DFT results

crystal & case & theory & remark & result \\
\hline
interstitial F in a non-crystalline In-Ga-Zn mixed oxide (In:Ga:Zn = 1:1:2 by moles of metal) & site where it relaxes to a fluoride ion in the -1 charge state, F coordinated to Ga (1.91 Å) and In (2.22 Å), Fermi level at the CBM, relative to ½F$_2$ & HSE & a learned potential made the glass; not checked against measurements; one site in one model; includes a lasting rearrangement of the glass & ΔE$_f$ (charge -1) -3.23 eV \\
interstitial C near the interface of nitrided SiO$_2$ on 4H-SiC(11-20) & 0.9 Å into the 4H-SiC from interface 2, bonded to 1 O at charge +2, bonded to 1 N + 3 Si at charge -2, Fermi level at the VBM of 4H-SiC, against graphite & r²SCAN & one site in one model; not checked against measurements & ΔE$_f$, charge state +1 4.33 eV; ΔE$_f$, charge state 0 5.03 eV; ΔE$_f$, charge state -1 7.41 eV \\
N_O in amorphous Ga-Zn oxide (Ga:Zn = 1:1) & for E$_F$ at the conduction band minimum and ½N$_2$ and ½O$_2$ reservoirs, at the oxygen site formerly bound to gallium at 1.85, 1.86 and 1.87 Å & DD-PBE0 & a learned potential made the glass; not checked against measurements, and a related check on crystals missed; a single hole may be bound too weakly; one site in one model & ΔE$_f$ (charge 0) 4.81 eV \\
silicon monovacancy near the interface of SiO$_2$ with the (111) face of silicon & 1.5 Å past interface 2 into silicon, position bonded to 4 Si, electron chemical potential at the Si VBM, atomic chemical potential from Si & HISS & one site in one model; includes a wider rearrangement of the stack; not checked against measurements & ΔE$_f$, charge state 0 3.94 eV \\
C_i in the interfacial region of Si$_4$O$_5$N$_2$ on Si(001) & 0.7 Å into the Si from interface 2, bonded to 1 H + 3 Si at charge +2, bonded to 3 Si at charge -2, Fermi level at the VBM of Si, against graphite & HSE & one site in one model; not checked against measurements & ΔE$_f$, charge state 0 2.18 eV \\
Mo adatom on O-precovered Mo(321) (16.2 O/nm²) & 1.11 nm² surface supercell & rev-vdW-DF2 & this method missed its lab check on clean surfaces & ΔE$_f$ (reference: Mo(s)) 1.22 eV; ΔE$_{ads}$ relative to the clean surface (positive = weaker adsorption) 0.69 eV \\
SiH$_3$SiH$_2$ on CoSi(100) (Co/Si termination) precovered by N,N′-dimethylacetamidinate at 3.2 per nm² & 1.56 nm² cell, Me-amd: N,N'-dimethylacetamidinate & optB88-vdW//rev-vdW-DF2 & the same calculation in rev-vdW-DF2 missed its lab check on clean surfaces; the layer has a lower arrangement that the search missed & E$_{form}$ using SiH$_4$ gas and H$_2$ gas as references -0.30 eV \\
Cu(hfac) adsorbed on Al/Cu-terminated η2-CuAl(001) (axes b < c < a) & hfac: hexafluoroacetylacetonate & rev-vdW-DF2 & this method missed its lab check & E$_f$ [Cu(s)/H$_2$O(g)/CH$_4$(g)/HF(g)/H$_2$(g) references] 7.13 eV \\